First-principles data

Calculations on YNiAl₄ (Cmcm, #63) (r²SCAN geometry, a < c < b setting) with PBEsol + Boltzmann transport with a constant mean free path (remark: the same calculation in r2SCAN missed its lab check; so anisotropic that a polycrystal's value can lie far from the mean) yield a 1/(e·abs(mean RH)) at 295 K of 2.40 ×10²² cm⁻³ and a Hall mobility per nanometre of carrier mean free path (T = 295 K) of 1.55 cm²/Vs.

Calculations on CaIr₂Ge₂ (I4/mmm, #139) (r2SCAN-optimized geometry) with LAK + Boltzmann transport with a constant mean free path (remark: the same calculation in r2SCAN missed its lab check) yield a 1/(e·abs(mean RH)) at 295 K of 11.7 ×10²² cm⁻³ and a Hall mobility per nanometre of carrier mean free path (T = 295 K) of 0.280 cm²/Vs.